When Te substituting for As (site 1 of 2) in B4PAs2Sb [Cm] (1 in 12) is calculated with HSE06, the substitution energy is 2.74 eV.
When the N_{O} defect (next to 2 Ge and 1 Pd) in a sheet of GeO6Pd2 (1 in 30) is calculated with SevenNet-l3i5 (machine-learned potential), the substitution energy is 3.67 eV.
When As substituting for Te in Ag2In2Se3Te [C2] (1 in 4) is calculated with r²SCAN, the substitution energy is 1.20 eV.
When the Hf_{Ti} defect in Bi4Ti [C2/c] (1 in 6) is calculated with r2SCAN-L (remark: doubtful: it includes the strain energy of another functional's geometry), the substitution energy is 0.19 eV.
We ran r²SCAN on the Ga_{Zn} defect (4-fold site) in Ba2MgSi4Zn3 [P-4m2] (1 in 12) and found that its substitution energy is -0.24 eV.
When the Zn_{Sn} defect in 1T-Se2Sn (1 in 9) is calculated with r2SCAN+rVV10, the substitution energy is 1.57 eV.
We ran LDA on the Ca_{Mg} defect (site 1 of 4) in AlIn2Mg9 [P4/mmm] (1 in 36) and found that its substitution energy is -0.21 eV.
When the Cd_{Zn} defect (next to 2 Br and 2 Cl) in ordered ZnCl1.5Br0.5 [Pmm2] (1 in 8) is calculated with rVV10, the substitution energy is 0.32 eV.
When Fe substituting for Mo in MoP [P3m1] (1 in 18) is calculated with MACE-MPA-0 (machine-learned potential), the substitution energy is 0.94 eV.
We ran HSE06 on the Se_{Te} defect (4-fold site) in Pd3Te4 [C2/m] (1 in 16) (remark: doubtful: it includes the strain energy of another functional's geometry) and found that its substitution energy is 0.28 eV.
We ran AM05 on the Sb_{Si} defect in Si3Zr5 [P-31m] (1 in 18) (remark: doubtful: it includes the strain energy of another functional's geometry) and found that its substitution energy is 0.46 eV.
We ran HSE06 on the Cl_{O} defect (site 1 of 2) in Ba2O3Sr [Fddd] (1 in 12) (remark: doubtful: it includes the strain energy of another functional's geometry) and found that its substitution energy is 2.24 eV.